Calculated properties

At the r²SCAN+rVV10 level, orthorhombic BiCa4NTe (Cmcm) (at 300 K) shows a median mean free path of heat carriers of 51 nm, a median speed of heat-carrying phonons of 2.2 km/s and a thermal-conductivity-weighted median phonon lifetime of 19 ps. At the r²SCAN+rVV10 level, Ba2SrI6 (P-62m) (at 300 K) shows a median mean free path of heat carriers of 6.1 nm, a median speed of heat-carrying phonons of 1.4 km/s and a thermal-conductivity-weighted median phonon lifetime of 3.5 ps. According to r²SCAN+rVV10, beta-BeI2 (at 300 K) has a median mean free path of heat carriers of 24 nm, a median speed of heat-carrying phonons of 1.4 km/s and a thermal-conductivity-weighted median phonon lifetime of 17 ps. At the r²SCAN+rVV10 level, Sr2GaSiP (P21/m) (at 300 K) shows a median mean free path of heat carriers of 25 nm, a median speed of heat-carrying phonons of 2.2 km/s and a thermal-conductivity-weighted median phonon lifetime of 11 ps.